| crystal | space group | method | net magnetization [Bohr magnetons per atom] |
|---|---|---|---|
| monoclinic HfTiNi2Si2 | No. 11 | DFT (PBE) | 0.00 |